r²SCAN+rVV10 gives the reaction MoF6 → MoF5* + F* (opening one of the surface's Si-O bonds) on SiOCH model surface of methylated a-SiO2 (2.8 Si-CH3/nm², 1.4 OH/nm²) (1.45 nm² cell) (remark: one patch of a glass that a learned potential made; the slab may have a lower form) a Bader charge on the reacting O atom in the transition state of -1.56 e, a Bader charge on the reacting Si atom in the transition state of 3.35 e, a Bader charge on the reacting Mo atom in the transition state of 3.18 e and a Bader charge on the reacting F atom in the transition state of -0.71 e.
r²SCAN+rVV10 predicts that the reaction O-H* + Ru(tmm)(CO)3 → O-Ru(CO)3(tmm·H)* (Ru(tmm)(CO)3 = tricarbonyl(trimethylenemethane)ruthenium) at a full inhibitor layer of (dimethylamino)trimethylsilane (bound by SiMe3(NMe2) + H* → SiC3H9* + C2H7N; 2.5 per nm²), less one molecule per cell, on disordered RuO2 layer on Ru(0001), with 3.8 OH per nm² (a model of ruthenium's native oxide) (1.57 nm² cell) (remark: one patch of a glass that a learned potential made; other bonds change too) has a Bader charge on the reacting O atom in the transition state of -0.92 e, a Bader charge on the reacting H atom in the transition state of 0.36 e, a Bader charge on the reacting Ru atom in the transition state of 0.85 e and a Bader charge on the reacting C atom in the transition state of -0.26 e.
r²SCAN+rVV10 predicts that the etch step *MoO + *O → MoO2(g) (the Mo is an adatom, and takes O from the terrace) on Mo(110) with a terrace O coverage of 8.0 nm⁻² (1.12 nm² cell) has a Bader charge on the reacting O atom in the transition state of -1.14 e.
r²SCAN+rVV10 predicts that the reaction Ru(tmm)(CO)3 → Ru(tmm)(CO)2* + CO (Ru(tmm)(CO)3 = tricarbonyl(trimethylenemethane)ruthenium) at a full inhibitor layer of trimethoxy(propyl)silane (bound by Si(nPr)(OMe)3 + H* → SiC5H13O2* + CH4O; 2.0 per nm²), less one molecule per cell, on OH-terminated amorphous TiO2 (4.1 OH nm⁻²) (1.46 nm² cell) (remark: an unconfirmed saddle; one patch of a glass that a learned potential made) has a Bader charge on the reacting O atom in the transition state of -1.17 e, a Bader charge on the reacting Ru atom in the transition state of 0.88 e and a Bader charge on the reacting C atom in the transition state of 1.17 e.
r²SCAN+rVV10 gives the reaction [C2H3O2]* + Ru(tmm)(CO)3 → [C2H3O2]Ru(tmm)(CO)2* + CO (Ru(tmm)(CO)3 = tricarbonyl(trimethylenemethane)ruthenium) at a full inhibitor layer of acetic acid (bound by AcOH + OH* → C2H3O2* + H2O; 5.6 per nm²) on Cu2O(100) model of the Cu native oxide, with 5.6 bridging OH sites per nm² (1.43 nm² cell) (remark: an unconfirmed saddle) a Bader charge on the reacting O atom in the transition state of -1.23 e, a Bader charge on the reacting Ru atom in the transition state of 0.90 e and a Bader charge on the reacting C atom in the transition state of 1.12 e.
r²SCAN+rVV10 gives the reaction Mo(CO)6 → Mo(CO)5* + CO on OH-terminated amorphous HfO2 (6.7 OH nm⁻²) (1.19 nm² cell) (remark: one patch of a glass that a learned potential made) a Bader charge on the reacting O atom in the transition state of -1.28 e, a Bader charge on the reacting Mo atom in the transition state of 1.45 e and a Bader charge on the reacting C atom in the transition state of 1.05 e.
r²SCAN+rVV10 predicts that the reaction SiMe3(NMe2) → SiMe3* + NMe2* (dissociative adsorption) on clean (0001) surface of the α polymorph of Al2O3 (1.37 nm² cell) has a Bader charge on the reacting O atom in the transition state of -1.69 e, a Bader charge on the reacting Al atom in the transition state of 2.56 e, a Bader charge on the reacting Si atom in the transition state of 2.96 e and a Bader charge on the reacting N atom in the transition state of -1.53 e.
r²SCAN+rVV10 predicts that the etch step *ReO + *O → ReO2(g) (the Re is an adatom, and takes O from the terrace) on Re(0001) with a terrace O coverage of 3.8 nm⁻² (1.05 nm² cell) has a Bader charge on the reacting O atom in the transition state of -1.07 e.